DFT results

rev-vdW-DF2 predicts that Al(CH3)2 adsorbed on Al-terminated Al3Ti(110) precovered with 8.6 CH3 per nm² (1.4 nm² cell) (remark: the layer rearranges into a lower form than its reference; an adsorbed state may be short-lived; the layer is metastable) has a shortest bond from adsorbate Al to surface Al of 2.92 angstrom, a nearest-neighbour Al_ads–Ti_surf distance of 2.95 angstrom, a largest Al-C bond length inside the adsorbate of 2.01 angstrom and a largest C-H bond length inside the adsorbate of 1.10 angstrom.